First-principles data

When an adatom of Sn on free-standing monolayer 2H-MoS2 is calculated with HSE06, the stable charge state at midgap Fermi level is 1 e, the maximum stable defect charge q_max is 2 e and the lowest accessible stable charge state q is 0.00 e.
When Re_W in freestanding 1L WSe₂ (2H phase, biaxial strain ε = +2%) is calculated with r²SCAN+rVV10, the stable charge state at midgap Fermi level is 1 e.